Crystal	System	Theory	Remark	Result
low quartz (SiO2)	H_i-Mg_Si, total spin moment of 0 μB in the +1 charge state and 1 μB in the 0 charge state, with a metastable structure in the +1 charge state	DD-r2SCAN	it has rearranged away from the named sites; a lower electronic state was found; one vibration describes it poorly; such values missed their lab check	dimensionless Huang–Rhys coupling constant S for the defect relaxing in charge state +1 from its charge 0 geometry 78; effective phonon frequency ħΩ for charge state +1 in the +1/0 configuration coordinate diagram 47 meV; dimensionless Huang–Rhys coupling constant S for the defect relaxing in charge state 0 from its charge +1 geometry 220; effective phonon frequency ħΩ for charge state 0 in the +1/0 configuration coordinate diagram 25 meV; emission bandwidth at 0 K for electron capture by a center of charge +1 0.97 eV
baddeleyite-type HfO2	C_O, 4-fold Hf-coordinated O site, mean distance 2.20 Å, total magnetic moment 0 μB for q = 0 and 1 μB for q = -1	r2SCAN	one charge is never the lowest (negative U); the spin is unsure; a lower electronic state was found; one vibration describes it poorly; such values missed their lab check	dimensionless Huang–Rhys coupling constant S for the defect relaxing in charge state 0 from its charge -1 geometry 43; effective phonon frequency ħΩ for charge state 0 in the 0/-1 configuration coordinate diagram 34 meV; effective phonon frequency ħΩ for charge state -1 in the 0/-1 configuration coordinate diagram 31 meV
β-Si3N4	Ge_Si, total magnetization (μB): 1 for q = -1, 0 for q = -2	r2SCAN	one charge is never the lowest (negative U); it has rearranged away from the named sites; one vibration describes it poorly; such values missed their lab check	dimensionless Huang–Rhys coupling constant S for the defect relaxing in charge state -1 from its charge -2 geometry 41; effective phonon frequency ħΩ for charge state -1 in the -1/-2 configuration coordinate diagram 36 meV; dimensionless Huang–Rhys coupling constant S for the defect relaxing in charge state -2 from its charge -1 geometry 96; effective phonon frequency ħΩ for charge state -2 in the -1/-2 configuration coordinate diagram 26 meV; emission linewidth at 0 K for hole capture by the -2 charge state 0.46 eV